Simulation summary

1. Zr5Rh2In4 (Pbam), r2SCAN structure, axes c < a < b: DFT-r2SCAN ballistic conductance per area (across the (111) plane) 0.332 ×10¹⁵ S/m²
2. C diffusion along the coincidence interface of Rh(111) with O-terminated α-quartz SiO2(0001), 13:4 surface unit cells, twist angle 13.9°, in-plane strain in SiO₂ of -1.5% and -1.5%: DFT-PBEsol (remark: the same calculation in r2SCAN missed its lab check; an idealized interface) activation energy including any defect formation (along [-101]) 1.24 eV, activation energy including any defect formation (along [1-21]) 1.24 eV, activation energy in the easiest direction minus the bulk's -0.57 eV, activation energy in the easiest direction minus the bulk's, plus the segregation energy -1.31 eV
3. hexagonal tantalum nitride TaN (P6̄2m), oxygen trapped by the nitrogen vacancy, O at a site neighboring 5 Ta: DFT-r2SCAN shortest O-Ta distance 2.06 Å, distance of O from the nearest ideal N site (a vacated one) 0.01 Å
4. clean (100)-oriented TiN surface, full inhibitor layer of benzotriazole (bound by benzotriazole → C6H4N3* + ½ H2), 1.78 nm² supercell, coverage of 5.0 molecules/nm²: r2SCAN+rVV10 (remark: its electronic state is in doubt) work function 3.78 eV
5. decomposition of adsorbed Al(acac)Cl to adsorbed Al(acac) and an adsorbed chlorine atom on the Al/Ni-terminated (110) surface of NiAl, acac: acetylacetonate: harmonic transition-state theory on optB88-vdW//rev-vdW-DF2 (remark: the same calculation in rev-vdW-DF2 missed its lab check on barriers) log10 of the forward rate constant in s⁻¹ (200 °C) 5.3, log10 of the forward rate constant in s⁻¹ (300 °C) 6.8, log10 of the forward rate constant in s⁻¹ (400 °C) 7.8, log10 of the backward rate constant in s⁻¹ (300 °C, per site at unit coverages) 13.1
6. reaction Mo(PhEt)2* + O* → Mo(PhEt)* + cyclo[C(CH2CH3)(O)CHCHCHCHCH]* on Mo(110) precovered with 4.6 O per nm², 1.75 nm² cell, PhEt: ethylbenzene: optB88-vdW//rev-vdW-DF2 (remark: the same calculation in rev-vdW-DF2 missed its lab check on clean surfaces' barriers; only an estimate, as no saddle converged) activation barrier from the separately adsorbed reactants 1.29 eV
7. the gas-phase ligand exchange Si(CH3)3(N(CH3)2) + SiH2Cl2 → SiCl(CH3)2(N(CH3)2) + SiH2ClCH3: ωB97X-D3(BJ) Si-Cl distance (new bond in the first product) 2.09 Å, Si-Cl Mayer bond order (new bond in the first product) 1.10, Hirshfeld charge on the Si in the first product 0.40 e, Si-C distance (new bond in the second product) 1.86 Å, Si-C Mayer bond order (new bond in the second product) 1.13, Hirshfeld charge on the Si in the second product 0.35 e
8. isolated Mo⁰–Cd⁰ atom pair, zero of energy at infinitely separated atoms, lowest electronic state obtained: scalar-relativistic MP2 (remark: not checked against measurements) interaction energy (2.6 Å apart) -0.125 eV, interaction energy (2.8 Å apart) -0.286 eV
9. cyclo[CH(SiCl)CHCHCHCH]/C54-TiSi₂(111), Si-terminated: optB88-vdW//rev-vdW-DF2 (remark: the same calculation in rev-vdW-DF2 missed its lab check; some starts fell apart, so it may be short-lived) formation energy (against HCl(g), SiH4(g), CH4(g) and H2(g)) 4.31 eV
10. pre-reactive complex for the protonolysis reaction GaF₃ + CH₃OH → Ga(CH₃O)F₂ + HF in the gas phase, spin-zero state: ωB97X-D3(BJ) entropy at 298 K and 1 bar relative to the separated reactants -134.7 J/(mol K), total Hirshfeld charge on the first reactant's atoms -0.32 e
11. ionizing electron–PtCl(CO)₂ collision in the gas phase that yields the PtCl(CO) cation, a neutral CO fragment and 2 free electrons: PBE0-D3(BJ)//ωB97X-D3(BJ) (remark: not checked against measurements) thermochemical threshold energy at 0 K 11.01 eV
12. isolated Zr⁰–Au⁰ atom pair, projectile: Zr, target: Au at rest, energy: lab frame, scattering: classical, potential: repulsive part, state: lowest found: scalar-relativistic r2SCAN (remark: not checked against measurements) nuclear stopping cross section (at 146 eV) 326 eV Å², nuclear stopping cross section (at 439 eV) 645 eV Å², nuclear stopping cross section (at 1463 eV) 1260 eV Å², nuclear stopping cross section (at 4389 eV) 2100 eV Å²
13. amorphous In-Ga-Zn oxide (In:Ga:Zn = 1:4:1), In atom (neighbours O at 2.05, 2.11, 2.15, 2.19 and 2.20 Å; nearest metal Ga at 2.81 Å; 2.18 Å from the defect) at an O vacancy (charge +1; the missing O was bonded to 1 In and 2 Ga; nearest metals Ga at 1.7 Å, In at 2.2 Å, Ga at 2.7 Å, In at 3.4 Å and Ga at 3.4 Å): HSE06 on r2SCAN geometries (remark: a learned potential made the glass; this form is never the stable one in HSE06) net s spin on the atom (in its PAW sphere) 0.024 electrons, net p spin on the atom (in its PAW sphere) 0.018 electrons, net d spin on the atom (in its PAW sphere) 0.007 electrons
14. 6-atom Ag cluster on clean Ge(100), p(2×2) asymmetric-dimer reconstruction, not reacted with the substrate: HSE06+D3(BJ)//r2SCAN+rVV10 (remark: the same calculation in r2SCAN+rVV10 missed its lab check; may include a change of the surface itself; an atom lies within the surface; the program warned about an electronic state) energy of the heaped or upright form less the flat-lying form 0.30 eV
15. low-density non-crystalline InGaZnO₄ (mass density 5.24 g/cm³), O atom (bonded to 1 Ga and 2 Zn; 3.56 Å from the defect) at interstitial H (charge -1; as H on metal; nearest metals Zn at 1.6 Å, Zn at 1.8 Å, Zn at 3.3 Å, Ga at 3.4 Å and Ga at 3.7 Å): HSE06 on r2SCAN geometries (remark: such values missed their lab check; a learned potential made the glass; usually not the lowest form at this charge; the sign means little, as η is near 1) quadrupole coupling C_Q of ¹⁷O 4.22 MHz
16. isolated Ne⁰–Ti⁰ atom pair, zero of energy at infinitely separated atoms, lowest electronic state obtained: scalar-relativistic MP2 (remark: not checked against measurements) interaction energy (0.9 Å apart) 69.39 eV, interaction energy (1 Å apart) 46.68 eV, interaction energy (1.1 Å apart) 30.95 eV, interaction energy (1.2 Å apart) 20.21 eV, interaction energy (1.3 Å apart) 13.13 eV, interaction energy (1.4 Å apart) 8.581 eV
17. nitrogen incorporated in place of oxygen in an amorphous oxide of In, Ga and Zn in the atomic ratio 5:1:6, parent site O, CN = 3: Ga (1.83 Å), Zn (1.90 Å), In (2.20 Å): DFT-r2SCAN (remark: a learned potential made the glass; not checked against measurements, and a related check on crystals missed; the RPA puts such levels lower in energy; one site in one model) transition level below conduction band (+1/-1) -0.09 eV
18. 2H-MoS2 (P63/mmc), F on S's site, 2H polytype, at the measured lattice, charge -1, atom: Mo with 5 S at 2.34 to 2.40 Å and 1 F at 2.88 Å, 2.9 Å from the defect: DFT-r2SCAN Bader charge of Mo (ground state) 1.17 e, change in the Bader charge of Mo (from the perfect crystal) -0.09 e
19. amorphous In-Ga-Zn oxide (In:Ga:Zn = 1:3:6), O atom (bonded to 1 Ga and 2 Zn; 1.76 Å from the defect) at interstitial H (charge -1; as a hydroxyl; nearest metals Zn at 2.4 Å, Zn at 2.5 Å, Zn at 2.6 Å, Ga at 2.6 Å and Zn at 3.0 Å): HSE06 on r2SCAN geometries (remark: such values missed their lab check; a learned potential made the glass; metals trap two of the electrons, and in HSE06 such forms are almost never as stable as charge +1; includes a lasting rearrangement of the glass) quadrupole coupling C_Q of ¹⁷O 4.86 MHz
20. the gas-phase dissociative electron attachment e⁻ + SnH3(OMe) → SnH3⁻ + OCH3: PBE0-D3(BJ)//ωB97X-D3(BJ) (remark: not checked against measurements) thermochemical threshold energy at 0 K 1.23 eV
21. rutile SnO₂, Nb_Sn–Zn_Sn complex, charge -1, atom: Zn with 6 O at 2.04 to 2.32 Å, part of the defect: HSE06 ΔSCF on r2SCAN geometries (remark: such values missed their lab check, which had only other elements) core-level Zn 2p binding-energy shift (relative to Zn on Sn's site at charge -2) 0.96 eV
22. 4H-SiC, O_C–Va_C complex, 4H polytype, charge +1, spin 1/2, on the hexagonal site of C and the quasi-cubic site of C, about Cs symmetry, nucleus: C with 4 Si at 1.86 to 1.90 Å, 1.89 Å from the atom with the most spin, mean of 2 alike: DD-PBE0 on HSE06 geometries isotropic ¹³C hyperfine coupling a 6.46 MHz, axial ¹³C hyperfine coupling b (A∥ = a + 2b) 1.92 MHz, net spin on the atom (in its Voronoi cell) 0.018 electrons
23. gas-phase TS for protolytic formation of GeCl₃NHNH₂ from GeCl₄ and N₂H₄ with release of HCl, on the S = 0 spin surface: ωB97X-D3(BJ) H-Cl distance (forming bond) 1.69 Å, H-Cl Mayer bond order (forming bond) 0.43
24. an extra In atom in amorphous SiOCN with 11% H, charge +1, Fermi level at mid-gap, mean over cells' lowest sites: DD-PBE0 on r2SCAN geometries (remark: not checked against measurements; the glass is a bond-switching model) solution energy (against a free In atom) -1.68 eV